Calculated properties

Crystal	Symmetry	System	Functional	Remark	Result
Sc3InN4	P4/mmm	neutral Sc vacancy (site 2 of 2), 32-atom cell, from the pure elements	vdW-DF	doubtful: it includes the strain energy of another functional's geometry	formation energy 9.00 eV
AlInS₃	R3c	(112̄0)-oriented surface, 9.5 Å thick film	DFT-PBEsol	-	IP 6.18 eV
Ti₂ZrHfSi₄	Pm	-	DFT-PBE	-	average DOS within approximately ±0.4 eV of the Fermi level 0.380 states/eV per atom
FeVN₂	P4̄m2	Mn incorporated on the vanadium sublattice, 1 of 8 replaced	DFT-PBEsol	-	length of lattice vector a 3.043 Å; unit cell dimension c 4.228 Å; average distance from the impurity site to the 4 nearest atoms 1.813 Å; atomic volume change ΔΩ/Ω0 -0.915 %